With PBE, we obtain for tetragonal Sn2P (space group I41/amd, tetragonal) (biaxially strained by +1.5% in the (001) plane) a volume of 25.1 A^3/atom. Calculations on monoclinic ordered Si2.5Ge0.5C2 (space group Cm, monoclinic) (uniaxial [100] strain of -0.5%) with PBEsol yield an a-axis lattice constant of 10.73 Å, a lattice parameter b of 3.161 Å, a c of 8.022 Å, a density ρ of 3.638 g/cm^3, an average distance from each atom to its closest neighbor of 1.939 Å and a minimum first-shell coordination distance d_min of Si of 1.884 Å. Calculations on trigonal ScGe2SbTe5 (space group P3m1, trigonal) with PBE+D2 (remark: doubtful: it includes the strain energy of another functional's geometry) yield an enthalpy of formation of -0.39 eV atom⁻¹. With PET-OMAD-S (machine-learned potential), we obtain for orthorhombic Cd3TeS2 (space group Cmc21, orthorhombic) (uniaxial [100] strain of +2.4%) a volume of 27.7 A^3/atom. With PBE, we obtain for cubic PbHg2 (space group Fd-3m, cubic) a volume of 27.5 A^3/atom. Calculations on WC-type niobium mononitride with PBEsol yield a D(E) averaged from about 0.2 eV below to about 0.2 eV above EF of 0.119 states/eV per atom and an energy relative to the rock-salt phase of -166.1 meV per atom. With LDA, we obtain for SnGe7Se8 (space group Cm) an enthalpy of formation of -0.22 eV atom⁻¹. With WC, we obtain for monoclinic ordered SnS0.5Se1.5 (space group C2, monoclinic) a directional harmonic mean hole mass ⟨1/mh*⟩⁻¹ of 0.400 m_e.